Calculated properties

Task: estimate the PBEsol result for AlVO4 (space group Cmcm).
Answer: transverse sound velocity v<sub>t</sub> of the polycrystalline aggregate 4.392 km/s and elastic Debye temperature θ<sub>D</sub> 656.3 K

Q: What does PBEsol give for Nb<sub>3</sub>Fe (space group Fm-3m, cubic)?
A: The calculated E<sub>gap</sub> is 0.00 eV.

Q: What does PET-OMAD-S (machine-learned potential) give for In<sub>4</sub>Al<sub>2</sub>PBi<sub>5</sub> (space group P3m1, trigonal)?
A: The bulk modulus is 39 GPa.

Q: What does HSE06 give for ScNi<sub>4</sub>Ga (space group Cmmm, orthorhombic)?
A: The mean atomic volume is 13.1 Å³/atom.

Task: estimate the PBEsol result for CaInGe (space group C2/m, monoclinic).
Answer: lowest q = 0 optical phonon frequency ν<sub>opt</sub> (minus sign if imaginary) 65.80 1/cm, electron-phonon interaction constant lambda 0.500 and mean free path l<sub>e</sub> of conduction electrons at 300 K 6.661 nm

Task: estimate the AK13 result for ordered Si<sub>0.5</sub>Ge<sub>0.5</sub>O<sub>2</sub> (space group P1, triclinic).
Answer: one-third of the trace of the high-frequency dielectric tensor 2.481 and long-wavelength index of refraction (isotropic average) 1.575

Task: estimate the rVV10 result for P<sub>2</sub>Te<sub>5</sub> (space group C2/m, monoclinic) (remark: without LO-TO splitting).
Answer: highest-frequency Γ mode without LO–TO splitting 266 1/cm

Task: estimate the MS0 result for TiCu2Al (space group Fm-3m) (-1.6% biaxial strain in the (001) plane).
Answer: electronic density of states near the Fermi level (within about 0.2 eV) 0.385 states/eV per atom, average v<sub>F</sub> 5.394 10⁵ m/s, energy difference ΔE with respect to the unstrained lattice 3.142 meV atom⁻¹ and mean in-plane normal stress in the tension-positive convention -2.583 GPa

Q: What does LDA give for CaScCu2Ga2 (space group P-3m1)?
A: The heat of formation is -0.49 eV/atom.

Task: estimate the SG4 result for CaAu<sub>2</sub>GaGe (space group I4mm, tetragonal).
Answer: electronic density of states near the Fermi level (within about 0.2 eV) 0.394 states/eV per atom

Task: estimate the PET-MAD-S 1.6 (machine-learned potential) result for ZrTa<sub>2</sub>Pd<sub>3</sub>Zn<sub>6</sub> (space group Imm2, orthorhombic).
Answer: Hill-averaged shear modulus G<sub>H</sub> 32.23 GPa, polycrystalline Young's modulus (Hill) 90.04 GPa, VRH Poisson's ratio 0.397, isotropic aggregate V<sub>P</sub> 4.232 km/s, transverse sound velocity v<sub>t</sub> of the polycrystalline aggregate 1.750 km/s and elastic Debye temperature θ<sub>D</sub> 237.4 K

Task: estimate the r2SCAN+rVV10 result for Ge<sub>3</sub>S<sub>2</sub>Se<sub>4</sub> (space group P-3m1, trigonal).
Answer: a-axis lattice constant 3.534 Å, unit cell dimension c 18.23 Å, ρ 5.034 g/cm3 and mean nearest-neighbour (NN) spacing 2.507 Å